Computed values

1. InGaZnO₄ (amorphous, low density, 4.75 g/cm³), O atom (bonded to 1 In, 1 Ga and 1 Zn; 3.63 Å from the defect) at interstitial H (charge -1; as a hydroxyl; nearest metals Ga at 2.4 Å, In at 2.5 Å, Zn at 2.7 Å, In at 2.9 Å and In at 3.0 Å): r2SCAN (remark: not checked against measurements; a learned potential made the glass; metals trap two of the electrons, and in HSE06 such forms are almost never as stable as charge +1; without the cell's charged background, about 0.2 eV higher per unit of positive charge; with the core hole its sign may differ) initial-state ΔBE(O 1s) vs. the O mean in the defect-free film -0.07 eV, initial-state O 1s core-level binding energy shift relative to the same atom in the defect-free structure 0.03 eV
2. amorphous InGaZnO_x (In/Ga/Zn molar ratio 1/1/4), O atom (bonded to 4 Zn; 2.58 Å from the defect) at an O vacancy (charge +2; the missing O was bonded to 1 In and 3 Zn; nearest metals In at 2.0 Å, Zn at 2.4 Å, Zn at 2.4 Å, Zn at 2.5 Å and Zn at 3.1 Å): r2SCAN (remark: not checked against measurements; a learned potential made the glass; without the cell's charged background, about 0.2 eV higher per unit of positive charge; with the core hole its sign may differ) initial-state ΔBE(O 1s) vs. the O mean in the defect-free film 0.08 eV, initial-state O 1s core-level binding energy shift relative to the same atom in the defect-free structure 0.67 eV
3. a-Ga₂O₃, O atom (bonded to 3 Ga; 2.69 Å from the defect) at interstitial H (charge -1; as a hydroxyl; nearest metals Ga at 2.4 Å, Ga at 2.4 Å, Ga at 2.8 Å, Ga at 3.0 Å and Ga at 3.3 Å): r2SCAN (remark: not checked against measurements; a learned potential made the glass; metals trap two of the electrons, and in HSE06 such forms are almost never as stable as charge +1; includes a lasting rearrangement of the glass; without the cell's charged background, about 0.2 eV higher per unit of positive charge; with the core hole its sign may differ) initial-state ΔBE(O 1s) vs. the O mean in the defect-free film -0.14 eV, initial-state O 1s core-level binding energy shift relative to the same atom in the defect-free structure -0.18 eV
4. amorphous In-Ga oxide (In:Ga = 3:1), O atom (bonded to 3 In and 1 Ga; to 4 In without the defect; 1.76 Å from the defect) at an O vacancy (charge +2; the missing O was bonded to 3 In and 1 Ga; nearest metals Ga at 1.9 Å, In at 2.3 Å, In at 2.5 Å, In at 2.5 Å and In at 3.4 Å): r2SCAN (remark: not checked against measurements; a learned potential made the glass; includes a lasting rearrangement of the glass; without the cell's charged background, about 0.2 eV higher per unit of positive charge; with the core hole its sign may differ) initial-state ΔBE(O 1s) vs. the O mean in the defect-free film 0.32 eV, initial-state O 1s core-level binding energy shift relative to the same atom in the defect-free structure 0.28 eV
5. amorphous InGaZnO_x (In/Ga/Zn molar ratio 1/1/2), O atom (bonded to 1 Ga and 3 Zn; 3.84 Å from the defect) at interstitial H (charge -1; as H on metal; nearest metals Zn at 1.7 Å, Zn at 1.8 Å, Ga at 2.2 Å, Zn at 2.9 Å and Zn at 3.1 Å): r2SCAN (remark: not checked against measurements; a learned potential made the glass; usually not the lowest form at this charge; includes a lasting rearrangement of the glass; without the cell's charged background, about 0.2 eV higher per unit of positive charge; with the core hole its sign may differ) initial-state ΔBE(O 1s) vs. the O mean in the defect-free film 0.42 eV, initial-state O 1s core-level binding energy shift relative to the same atom in the defect-free structure -0.06 eV
6. a-InGaO (In:Ga = 1:5), O atom (bonded to 3 Ga; 3.76 Å from the defect) at interstitial H (charge -1; as a hydroxyl; nearest metals Ga at 2.4 Å, Ga at 2.7 Å, In at 2.7 Å, Ga at 2.9 Å and Ga at 3.6 Å): r2SCAN (remark: not checked against measurements; a learned potential made the glass; metals trap two of the electrons, and in HSE06 such forms are almost never as stable as charge +1; includes a lasting rearrangement of the glass; without the cell's charged background, about 0.2 eV higher per unit of positive charge; with the core hole its sign may differ) initial-state ΔBE(O 1s) vs. the O mean in the defect-free film 0.34 eV, initial-state O 1s core-level binding energy shift relative to the same atom in the defect-free structure 0.01 eV
7. amorphous InGaZnO_x (In/Ga/Zn molar ratio 4/1/1), O atom (bonded to 3 In and 1 Zn; 3.55 Å from the defect) at interstitial H (charge -1; as a hydroxyl; nearest metals In at 2.6 Å, In at 2.6 Å, Zn at 2.7 Å, In at 2.8 Å and In at 2.8 Å): r2SCAN (remark: not checked against measurements; a learned potential made the glass; metals trap two of the electrons, and in HSE06 such forms are almost never as stable as charge +1; without the cell's charged background, about 0.2 eV higher per unit of positive charge; with the core hole its sign may differ) initial-state ΔBE(O 1s) vs. the O mean in the defect-free film -0.68 eV, initial-state O 1s core-level binding energy shift relative to the same atom in the defect-free structure -0.48 eV
8. amorphous In-Ga-Zn oxide (In:Ga:Zn = 2:1:2), O atom (bonded to 1 In, 1 Ga and 1 Zn; 3.01 Å from the defect) at an O vacancy (charge 0; the missing O was bonded to 1 In, 1 Ga and 1 Zn; nearest metals Ga at 1.5 Å, Zn at 1.6 Å, In at 2.2 Å, Zn at 3.3 Å and Zn at 3.4 Å): r2SCAN (remark: not checked against measurements; a learned potential made the glass; with the core hole its sign may differ) initial-state ΔBE(O 1s) vs. the O mean in the defect-free film -0.15 eV, initial-state O 1s core-level binding energy shift relative to the same atom in the defect-free structure -0.19 eV